r2SCAN run on La3Co2Cu (P2_1/c) finished: volume = 23.0 Å³/atom
r2SCAN run on Sr3Ni4P4 (Immm) finished: nearest neighbours (Ni–P) = 2.25 Å, nearest neighbours (Sr–P) = 3.04 Å, nearest neighbours (Sr–Ni) = 3.05 Å
r2SCAN run on Ba3Pd3In8 (Immm) finished: volume = 27.0 Å³/atom
r2SCAN run on ordered Ba0.5Sr0.5Ag5 (Pmmm) finished: permittivity at 633 nm (ε1) = -13, permittivity at 633 nm (ε2) = 7.4
r2SCAN run on CaScPt2Ga4 (Amm2) finished: mean Bader charge (Ca) = 1.37 e, mean Bader charge (Sc) = 1.62 e, mean Bader charge (Pt) = -1.63 e, mean Bader charge (Ga) = 0.07 e
HSE06 run on KAgY2F8 (Pmmm) finished: computed least direct gap = 5.51 eV, computed band gap with spin-orbit coupling = 5.37 eV, computed least direct gap with spin-orbit coupling = 5.37 eV
r2SCAN run on Fe3Co (Cmmm) finished: nearest neighbours (Fe–Co) = 2.44 Å, nearest neighbours (Fe–Fe) = 2.46 Å
r2SCAN run on BaAsTeO6 (P312) finished: states at the Fermi level = 0.30 per eV per atom